DFT results

Formula, Case, Theory, Remark, Result
H interstitial in amorphous In-Ga-Zn-O (In:Ga:Zn = 2:3:1), "174-atom sample no. 1, Fermi level at the conduction band minimum, against ½H2", HSE06 hybrid DFT, a learned potential made the glass; not checked against measurements, "lowest defect formation energy over all sites, charge state +1 -0.84 eV; E_form at the most stable site (q = -1, hydride only for q = -1) 0.91 eV"
H interstitial in low-density amorphous InGaZnO4 (4.75 g/cm³), "168-atom sample no. 6, Fermi level at the conduction band minimum, against ½H2", HSE06 (relaxed in HSE06), a learned potential made the glass; not checked against measurements; includes a lasting rearrangement of the glass, formation energy of a hydroxyl with two nearby trapped electrons at the most stable site in charge state -1 -0.72 eV
interstitial hydrogen in amorphous indium zinc oxide (In:Zn = 1:3), "153-atom sample no. 1, Fermi level at the conduction band minimum, against ½H2", HISS, a learned potential made the glass; not checked against measurements, "lowest defect formation energy over all sites, charge state +1 -0.86 eV; E_form at the most stable site (q = -1, hydride only for q = -1) 0.67 eV"
oxygen vacancy (V_O) in amorphous indium zinc oxide with In:Zn = 5:1, "174-atom sample no. 6, Fermi level at the conduction band minimum, against ½O2", HSE06 (relaxed in HSE06), a learned potential made the glass; not checked against measurements, "lowest defect formation energy over all sites, charge state +2 1.33 eV; lowest defect formation energy over all sites, charge state 0 2.80 eV"
oxygen vacancy (V_O) in amorphous indium gallium oxide with In:Ga = 3:1, "180-atom sample no. 4, Fermi level at the conduction band minimum, against ½O2", r2SCAN meta-GGA, a learned potential made the glass; not checked against measurements, "lowest defect formation energy over all sites, charge state +2 1.08 eV; lowest defect formation energy over all sites, charge state 0 2.27 eV"
interstitial hydrogen in amorphous indium zinc oxide (In:Zn = 2:1), "168-atom sample no. 2, Fermi level at the conduction band minimum, against ½H2", r2SCAN meta-GGA, a learned potential made the glass; not checked against measurements, "lowest defect formation energy over all sites, charge state +1 -1.73 eV; E_form at the most stable site (q = -1, hydride only for q = -1) 1.08 eV"
H interstitial in amorphous In-Ga-Zn-O (In:Ga:Zn = 3:1:2), "168-atom sample no. 2, Fermi level at the conduction band minimum, against ½H2", HSE06 (relaxed in HSE06), a learned potential made the glass; not checked against measurements, "lowest defect formation energy over all sites, charge state +1 -1.39 eV; E_form at the most stable site (q = -1, hydride only for q = -1) 0.60 eV"
oxygen vacancy (V_O) in amorphous gallium zinc oxide with Ga:Zn = 1:1, "162-atom sample no. 1, Fermi level at the conduction band minimum, against ½O2", r2SCAN meta-GGA, a learned potential made the glass; not checked against measurements, "lowest defect formation energy over all sites, charge state +2 2.77 eV; lowest defect formation energy over all sites, charge state 0 3.10 eV"
oxygen vacancy (V_O) in amorphous gallium zinc oxide with Ga:Zn = 5:1, "174-atom sample no. 6, Fermi level at the conduction band minimum, against ½O2", DD-PBE0, a learned potential made the glass; not checked against measurements, "lowest defect formation energy over all sites, charge state +2 4.72 eV; lowest defect formation energy over all sites, charge state 0 2.86 eV"
interstitial H in amorphous In-Zn oxide (In:Zn = 1:2), "156-atom sample no. 2, Fermi level at the conduction band minimum, against ½H2", HSE06 (relaxed in HSE06), a learned potential made the glass; not checked against measurements, "E_form at the most stable site (q = -1, hydride only for q = -1) 0.87 eV; formation energy of a hydroxyl with two nearby trapped electrons at the most stable site in charge state -1 0.12 eV"
oxygen vacancy in amorphous In–Ga–Zn–O (In:Ga:Zn = 1:1:4), "156-atom sample no. 2, Fermi level at the conduction band minimum, against ½O2", HISS, a learned potential made the glass; not checked against measurements; corrected for the glass's own relaxation, "lowest defect formation energy over all sites, charge state +2 2.69 eV"
H interstitial in amorphous In-Ga-Zn-O (In:Ga:Zn = 1:3:2), "168-atom sample no. 5, Fermi level at the conduction band minimum, against ½H2", HSE06 (relaxed in HSE06), a learned potential made the glass; not checked against measurements, "lowest defect formation energy over all sites, charge state +1 -0.79 eV; E_form at the most stable site (q = -1, hydride only for q = -1) 0.59 eV"
H interstitial in amorphous In-Ga-Zn-O (In:Ga:Zn = 5:1:6), "162-atom sample no. 3, Fermi level at the conduction band minimum, against ½H2", DD-PBE0, a learned potential made the glass; not checked against measurements; includes a lasting rearrangement of the glass, formation energy of a hydroxyl with two nearby trapped electrons at the most stable site in charge state -1 -0.26 eV
H interstitial in amorphous In-Ga-Zn-O (In:Ga:Zn = 1:2:1), "171-atom sample no. 5, Fermi level at the conduction band minimum, against ½H2", HSE06 (relaxed in HSE06), a learned potential made the glass; not checked against measurements; includes a lasting rearrangement of the glass, formation energy of a hydroxyl with two nearby trapped electrons at the most stable site in charge state -1 -0.58 eV
interstitial hydrogen in amorphous indium gallium oxide (In:Ga = 1:2), "180-atom sample no. 1, Fermi level at the conduction band minimum, against ½H2", HISS, a learned potential made the glass; not checked against measurements, "lowest defect formation energy over all sites, charge state +1 -0.53 eV; E_form at the most stable site (q = -1, hydride only for q = -1) 0.08 eV"
interstitial H in amorphous In-Ga-Zn oxide (In:Ga:Zn = 2:1:1), "171-atom sample no. 1, Fermi level at the conduction band minimum, against ½H2", DD-PBE0, a learned potential made the glass; not checked against measurements; includes a lasting rearrangement of the glass, formation energy of a hydroxyl with two nearby trapped electrons at the most stable site in charge state -1 -0.31 eV